Calculated properties

Q: What does r2SCAN+U+rVV10 give for K₃TlMn₂Br₉ in P-3m1, #164?
A: The mean Bader charge (K) is 0.90 e, the mean Bader charge (Tl) is 0.87 e, the mean Bader charge (Mn) is 1.36 e and the mean Bader charge (Br) is -0.70 e.